DFT results

ordered Ta0.5Nb0.5Ru (P4/mmm); DFT-r2SCAN; density of states N(E) averaged over approximately EF ± 0.4 eV: 0.767 states/eV per atom
SrCuSb (P63/mmc); DFT-PBEsol (remark: doubtful); density of states N(E) averaged over approximately EF ± 0.4 eV: 0.138 states/eV per atom
Cu2Al3 (P-3m1), Sn substituting for Al (11-fold site), 16.7% Sn; r2SCAN+D3(BJ); density of states N(E) averaged over approximately EF ± 0.4 eV: 0.310 states/eV per atom
TaWTe4, 2D sheet; DFT-PBEsol; density of states N(E) averaged over approximately EF ± 0.4 eV: 0.652 states/eV per atom
YAuCu4 (F-43m), scandium substituting for yttrium, 1 out of 4; DFT-PBE; density of states N(E) averaged over approximately EF ± 0.4 eV: 0.493 states/eV per atom
TaMoS2Se2 (P3m1), at a (0001) biaxial strain of -1.5%; optB86b-vdW (remark: doubtful: the average over energy may be far from the value at the Fermi level itself, and can even change the other way); density of states N(E) averaged over approximately EF ± 0.4 eV: 0.359 states/eV per atom
W2AuAl5 (P4/mmm), neutral aluminum-on-tungsten antisite defect (next to 8 Al and 4 Au), simulation box of 32 atoms; DFT-PBE; density of states N(E) averaged over approximately EF ± 0.4 eV: 0.398 states/eV per atom
Ag (C2/m); DFT-PBE; density of states N(E) averaged over approximately EF ± 0.4 eV: 0.273 states/eV per atom